{"compound": "Ba3TaTi2O9", "space_group": "P4/mmm", "system": "+3% uniaxial strain along [110]", "method": "GGA-PBE", "remark": "doubtful", "average DOS within approximately ±0.4 eV of the Fermi level [states/eV per atom]": 0.201, "strain energy per atom [meV per atom]": 8.996}
{"compound": "NbMoPt4Si6", "space_group": "Pm", "method": "LAK", "average DOS within approximately ±0.4 eV of the Fermi level [states/eV per atom]": 0.212}
{"compound": "Ni7CoSi4", "space_group": "P-3m1", "system": "under an applied pressure of 20 GPa", "method": "r2SCAN+rVV10", "average DOS within approximately ±0.4 eV of the Fermi level [states/eV per atom]": 0.488}
{"compound": "CdSe", "space_group": "P-6m2", "method": "PBE+D4", "average DOS within approximately ±0.4 eV of the Fermi level [states/eV per atom]": 0.338, "E − EWZ [meV per atom]": 256.7}
{"compound": "Ga3B3N5P", "space_group": "P3m1", "method": "r2SCAN+rVV10", "average DOS within approximately ±0.4 eV of the Fermi level [states/eV per atom]": 0.114}
{"compound": "CrN (chromium(III) nitride)", "space_group": "I4/mmm", "system": "+1% (001) biaxial strain", "method": "revPBE", "remark": "doubtful", "average DOS within approximately ±0.4 eV of the Fermi level [states/eV per atom]": 0.530}
{"compound": "Sn3Ag5Ni4", "space_group": "P3m1", "method": "GGA-PBEsol", "average DOS within approximately ±0.4 eV of the Fermi level [states/eV per atom]": 0.528}
{"compound": "Mo5HfCN5", "space_group": "P3m1", "method": "GGA-PBEsol", "average DOS within approximately ±0.4 eV of the Fermi level [states/eV per atom]": 0.397}
{"compound": "Os2RbO6", "space_group": "Fd-3m", "system": "-1.5% (001) biaxial strain", "method": "WC", "average DOS within approximately ±0.4 eV of the Fermi level [states/eV per atom]": 0.592}
{"compound": "Al3In3N5P", "space_group": "P3m1", "system": "+2.4% (0001) biaxial strain", "method": "r²SCAN", "average DOS within approximately ±0.4 eV of the Fermi level [states/eV per atom]": 0.061, "mean in-plane stress (negative in compression) [GPa]": 5.382}
{"compound": "Ru3TiO8", "space_group": "Immm", "system": "+1.6% (001) biaxial strain", "method": "GGA-PBE", "average DOS within approximately ±0.4 eV of the Fermi level [states/eV per atom]": 0.676, "strain energy per atom [meV per atom]": 8.483, "mean in-plane stress (negative in compression) [GPa]": 7.942}
{"compound": "hematite (diiron trioxide)", "system": "without spin polarization", "method": "LAK", "average DOS within approximately ±0.4 eV of the Fermi level [states/eV per atom]": 1.235}
{"compound": "PdBi", "space_group": "P21/c", "method": "WC", "average DOS within approximately ±0.4 eV of the Fermi level [states/eV per atom]": 0.470}
{"compound": "IrCo4Si10", "space_group": "C2/m", "method": "RPBE", "average DOS within approximately ±0.4 eV of the Fermi level [states/eV per atom]": 0.356}
{"compound": "TaCr5N6", "space_group": "P-6m2", "system": "-1.5% biaxial strain in the (0001) plane", "method": "GGA-PBEsol", "average DOS within approximately ±0.4 eV of the Fermi level [states/eV per atom]": 0.613}
{"compound": "SnMo2TiSe8", "space_group": "C2/m", "method": "GFN1-xTB (tight binding)", "remark": "doubtful: it relaxed to a cell whose proportions differ from the given one's by over 8%", "average DOS within approximately ±0.4 eV of the Fermi level [states/eV per atom]": 0.842, "polycrystalline shear modulus in the Voigt-Reuss-Hill approximation [GPa]": 18.73, "Hill Young's modulus EH [GPa]": 46.87}
{"compound": "VInTe4", "space_group": "P-6m2", "system": "without spin polarization", "method": "r2SCAN+rVV10", "remark": "doubtful", "average DOS within approximately ±0.4 eV of the Fermi level [states/eV per atom]": 0.731}
{"compound": "LiTe2O6", "space_group": "Fd-3m", "method": "GGA-PBE", "average DOS within approximately ±0.4 eV of the Fermi level [states/eV per atom]": 0.080}
{"compound": "Sn2CuNi", "space_group": "P-3m1", "method": "WC", "average DOS within approximately ±0.4 eV of the Fermi level [states/eV per atom]": 0.396}
{"compound": "Ni3Co3P2As4", "space_group": "Cm", "system": "+1.6% (010) biaxial strain, out-of-plane dimension fixed", "method": "GGA-PBEsol", "average DOS within approximately ±0.4 eV of the Fermi level [states/eV per atom]": 0.490, "mean in-plane stress (negative in compression) [GPa]": 5.324}
{"compound": "BiLa4Sb", "space_group": "Cmcm", "method": "GGA-PBEsol", "average DOS within approximately ±0.4 eV of the Fermi level [states/eV per atom]": 1.180}
{"compound": "ordered Zr0.75Ti0.25Zn2", "space_group": "R3m", "system": "+2.25% axial strain in the [0001] direction", "method": "GGA-PBEsol", "average DOS within approximately ±0.4 eV of the Fermi level [states/eV per atom]": 0.994, "strain energy per atom [meV per atom]": 3.071, "stress along the uniaxial loading direction (positive for tension) [GPa]": 3.310}
{"compound": "ReW3Se8", "space_group": "P-6m2", "system": "-1.6% axial strain in the [11-20] direction", "method": "PBE+D3(BJ)", "average DOS within approximately ±0.4 eV of the Fermi level [states/eV per atom]": 0.244, "strain energy per atom [meV per atom]": 2.318, "stress along the uniaxial loading direction (positive for tension) [GPa]": -2.515}
{"compound": "Nb2TaN3", "space_group": "P3m1", "method": "GGA-PBEsol", "average DOS within approximately ±0.4 eV of the Fermi level [states/eV per atom]": 0.314}
{"compound": "ordered SnSe0.25Te1.75", "space_group": "P3m1", "method": "LDA", "average DOS within approximately ±0.4 eV of the Fermi level [states/eV per atom]": 0.513}
{"compound": "Nb2TaCN2", "space_group": "C2/m", "system": "under an applied pressure of 4 GPa", "method": "GGA-PBEsol", "average DOS within approximately ±0.4 eV of the Fermi level [states/eV per atom]": 0.409}
{"compound": "Zr4GeSb7", "space_group": "Pm", "system": "-1.6% (001) biaxial strain", "method": "GGA-PBEsol", "average DOS within approximately ±0.4 eV of the Fermi level [states/eV per atom]": 0.286, "strain energy per atom [meV per atom]": 7.605, "mean in-plane stress (negative in compression) [GPa]": -3.293}
{"compound": "MnOTe", "space_group": "Imm2", "method": "GGA-PBE", "average DOS within approximately ±0.4 eV of the Fermi level [states/eV per atom]": 0.414, "maximum local spin moment [μ_B]": 2.810}
{"compound": "ordered PtSe0.5Te1.5", "space_group": "P-1", "method": "GGA-PBEsol", "remark": "doubtful", "average DOS within approximately ±0.4 eV of the Fermi level [states/eV per atom]": 0.349}
{"compound": "Ti2NbN3", "space_group": "C2/m", "system": "C2/m order with 50% unlike pairs", "method": "rev-vdW-DF2", "average DOS within approximately ±0.4 eV of the Fermi level [states/eV per atom]": 0.419}
{"compound": "VW3S8", "space_group": "Pmm2", "system": "[001]–[100] shear strain: +1.2%", "method": "PBE+D3(BJ)", "average DOS within approximately ±0.4 eV of the Fermi level [states/eV per atom]": 0.235, "strain energy per atom [meV per atom]": 0.712, "shear stress σs [GPa]": 1.114}
{"compound": "Ba2FeNbO6 (barium ferroniobate)", "space_group": "P4/mmm", "system": "P4/mmm site ordering, fraction of unlike pairs = 67%", "method": "GGA-PBEsol", "average DOS within approximately ±0.4 eV of the Fermi level [states/eV per atom]": 0.187, "DOS spin polarization near EF [%]": -40.41, "maximum local spin moment [μ_B]": 3.433, "energy difference ΔE with respect to the P4/mmm arrangement having 33% dissimilar-atom pairs [meV per atom]": 1.001}